Formula  Space group  Case  Theory  Remark  Result  lab value
BaSrCdPBi  Cmc2$_1$  (110) slab, film thickness 13.3 Å  HSE06  -  γ$_{surf}$ 0.67 J/m^2  -
Y3Pd2  R-3  -  SG4  -  N(E) within ~0.4 eV of E$_F$ 1.019 states/eV per atom  -
FeCoNi$_3$  R3m  (11-20) slab, film thickness 7.4 Å  PBEsol  -  work function φ 4.45 eV  -
Y2PtAl  P4/mmm  -  r2SCAN  -  N(E) within ~0.4 eV of E$_F$ 0.434 states/eV per atom  -
AuAg$_2$Sn  I-4m2  (100) slab, film thickness 6.5 Å  MACE-MPA-0 (machine-learned potential)  -  γ$_{surf}$ 0.63 J/m^2  -
ordered MgHf$_{0.75}$Zr$_{0.25}$RhGa  P-43m  -  MS0  -  N(E) within ~0.4 eV of E$_F$ 0.431 states/eV per atom; MgHfRhGa–MgZrRhGa mixing energy (F-43m endmembers as reference) -1.257 meV/atom  -
Zr$_3$PtNi$_2$Zn$_3$  P-62m  (10-10) slab, film thickness 6.0 Å  PBEsol+DMFT  -  largest lasting magnetic moment of any d shell in the paramagnetic regime 0.067 μ_B; instantaneous d-shell moment (maximum over sites) 1.016 μ_B; quasiparticle mass renormalisation 1.050  -
Pd$_5$AgSi  P4/mmm  -  MS1  -  N(E) within ~0.4 eV of E$_F$ 0.585 states/eV per atom  -
Tl$_4$ZrSe$_4$  C2/m  nanosheet, 2L  rev-vdW-DF2  -  calculated E$_{gap}$ 1.02 eV  -
Nb2AsP  C2  C substituting for P (site 2 of 2), 1 in 9  r2SCAN  -  calculated occupied-unoccupied gap 0.000 eV  -
ordered Ba$_{0.5}$Sr$_{0.5}$SnZnSb$_2$  Cm  -  HSE06  -  calculated E$_{gap}$ 0.00 eV  -
BaTiO3  C2221  Mo substituting for Ti (site 1 of 2), 1 in 6  HSE06  doubtful: a hybrid seldom loses a moment, so this one has probably kept a false state from its start  calculated largest gap near E$_F$ 2.525 eV; calculated occupied-unoccupied gap 0.000 eV; net magnetic moment of the simulation cell (spin only) 0.000 μ_B; highest spin magnetic moment among all atomic sites 0.000 μ_B  undoped BaTiO3 (tetragonal, P4mm): band gap 3.2 eV (approximate)
V$_6$MnIn  Pm-3  zinc at the manganese position, 1 out of 4  PBEsol  -  N(E) within ~0.4 eV of E$_F$ 1.070 states/eV per atom  -
MgCo$_2$P$_2$  I4/mmm  palladium at the cobalt position, 1 out of 10  MGGAC  -  N(E) within ~0.4 eV of E$_F$ 0.577 states/eV per atom  -
ordered CdS$_{0.5}$Se$_{0.5}$  I2$_1$2$_1$2$_1$  neutral missing selenium atom (site 2 of 2), 32-atom supercell  r2SCAN+rVV10  -  calculated largest gap near E$_F$ 1.527 eV; calculated occupied-unoccupied gap 1.527 eV  -
KVS$_2$O$_8$  R-3  fluorine at the oxygen position (4-fold site), 1 out of 32  r2SCAN  -  lattice constant a 4.857 angstrom; c-axis lattice parameter 23.16 angstrom; mean nearest-neighbor distance d$_{NN}$ of the dopant site 1.586 angstrom; volume change per atom -0.048 %  -
La$_2$ScZn  P4mm  neutral missing zinc atom, 32 atoms per supercell, pure elements as reference  MACE-MPA-0 (machine-learned potential)  -  formation energy 1.33 eV  -
CdBr2  R-3m  sheet, 1 layer  r2SCAN+rVV10  -  ionization potential 7.58 eV  -
Co$_3$Cu  P-6m2  palladium at the copper position, with 25% palladium  r2SCAN  -  lattice constant a 2.504 angstrom; c-axis lattice parameter 16.50 angstrom; average nearest-neighbor distance at the 12-coordinate dopant site 2.583 angstrom; volume change per atom 2.492 %  -
Co$_2$AgAl  P3m1  -  r2SCAN+rVV10  -  net magnetization 0.91 Bohr magnetons per atom  -
InSbS  Cm  -  rev-vdW-DF2  -  calculated minimum direct band gap 0.833 eV  -
Sb2SSeTe  C2/m  sheet, 3 layers  HSE06+D3(BJ)  -  ionization potential 5.04 eV  -
La2Cu2O5  P42/m  Zr substituting for La, 1 in 8  r2SCAN  doubtful: a label or description may not fit the structure that was computed  average nearest-neighbor distance at the 8-coordinate dopant site 2.376 angstrom  -
Mn$_2$NiO$_8$  P-3  nanosheet, 1-layer slab  rVV10  -  highest spin magnetic moment among all atomic sites 1.296 μ_B  -
LaTlSe$_2$  R-3m  -  r2SCAN  -  lattice constant a 4.415 angstrom; c-axis lattice parameter 23.01 angstrom  -
Li$_4$OBr$_2$  Fmmm  -  PBEsol  -  calculated E$_{gap}$ 4.55 eV  -
Ni$_4$AuAgIn$_6$  P2/m  neutral gold on the indium site (next to 1 Ag, 1 Au, 3 In and 4 Ni), 36 atoms per supercell, pure elements as reference  BEEF-vdW  doubtful: it includes the strain energy of another functional's geometry  formation energy 0.19 eV  -
LiH$_3$N$_3$C$_3$O$_3$Cl  R3m  neutral missing hydrogen atom, 28 atoms per supercell, pure elements as reference  vdW-DF2  doubtful: it includes the strain energy of another functional's geometry  formation energy 2.57 eV  -
Hf$_5$In$_3$  P6$_3$/mcm  neutral missing indium atom, 32-atom supercell  HSE06  -  N(E) within ~0.4 eV of E$_F$ 0.688 states/eV per atom  -
Mg$_3$Y$_3$Cu$_2$Ga  P-62m  -  r2SCAN+D3(BJ)-ATM  -  V/N 21.6 A^3/atom  -
fergusonite lanthanum niobate  -  lutetium at the lanthanum position, 1 out of 4  r2SCAN  -  energy of substitution 0.42 eV  -
Ba3Rh7B2  C2/m  neutral B vacancy, 36-atom cell  r2SCAN+D3(BJ)+SOC  -  N(E) within ~0.4 eV of E$_F$ 0.859 states/eV per atom  -